First-principles data

* L12 Fe3Pt [Pm-3m]: r2SCAN mean Bader charge (Fe) 0.44 e, mean Bader charge (Pt) -1.32 e
* Rb2MnNp3S8 [R3m, no. 160]: r2SCAN+rVV10 mean electron mass 44.00 m_e
* HfZrNiSi2 [C2/m]: r2SCAN resistivity times mean free path along worst axis 22.9 ×10⁻¹⁶ Ω m²
* CaMoO4 [C2/m, no. 12]: r2SCAN shifted to the HSE06 gap refractive index at long wavelengths 1.84, electronic permittivity 3.40, refractive index at 589 nm 1.88, birefringence at long wavelengths 0.038, birefringence at 589 nm 0.042, Abbe number 32; vs experiment: CaMoO4 (powellite, I41/a): size of the birefringence = 0.011 (at 589 nm); CaMoO4 (powellite, tetragonal, I41/a): refractive index = 1.974 (at 589 nm)